Crystal, Space group, Functional, Result
C10H11N3O2, P-1, r2SCAN+rVV10 shifted to the HSE06 gap, "n (λ = 589 nm, E at 33° to a) 1.53; n (λ = 589 nm, E at 6° to b) 2.07; principal refractive index at 589 nm (axis inclined 31° to c) 2.21"
UKRbS4, "Cmcm, No. 63", r2SCAN+rVV10, occupied U 5f band centre relative to the VBM -1.48 eV; 3p orbital population per S atom (occupied states) 4.5; occupied S 3p band centre relative to the VBM -1.87 eV
BiYCa2O6, "R-3, No. 148", r2SCAN + spin-orbit coupling, magnitude of the valence-band spin splitting 0.00 meV; linear spin-splitting coefficient for holes 0.00 eV Å; spin-orbit-induced spin splitting in the conduction band 0.00 meV; spin-splitting coefficient α_CB 0.00 eV Å
GaIn6Mg10, "P-31m, No. 162", r2SCAN, DOS at the Fermi level 0.42 per eV per atom
FeMg2SrH8, "P-3m1, No. 164", r2SCAN, density of states effective mass for electrons 1.7 m0; effective conduction band density of states (300 K) 5.6e+19 cm⁻³; energy separation to the next conduction band 1.27 eV; m_h 7.8 m0; DOS effective mass m*_DOS (holes) 15 m0; effective density of states at the valence band edge at 300 K 1.5e+21 cm⁻³
Tc2VSe4, "P1, No. 1", r2SCAN, calculated E_g 0.00 eV
Y4CAsS2, "I4/mmm, No. 139", r2SCAN, ΔE_f -1.72 eV/atom
InAg, "P21/m, No. 11", r2SCAN, ρλ product along the least favorable axis 14.2 ×10⁻¹⁶ Ω m²
Sr2Pt4Sn3Ge, P-4m2, r2SCAN, 5d orbital population per Pt atom (occupied states) 9.1; centroid of the occupied Pt 5d PDOS (E_F = 0) -3.46 eV; 5s orbital population per Sn atom (occupied states) 1.5; centroid of the occupied Sn 5s PDOS (E_F = 0) -7.81 eV; 5p orbital population per Sn atom (occupied states) 2.9; centroid of the occupied Sn 5p PDOS (E_F = 0) -3.37 eV
InZr3S, "C2/m, No. 12", r2SCAN, DOS at the Fermi level 0.48 per eV per atom
NbTi4Ge3, "I4/mcm, No. 140", r2SCAN, ΔE_f -0.68 eV/atom
C4H6NiS6, P21/c, r2SCAN+rVV10, CBM effective mass 3.10 m0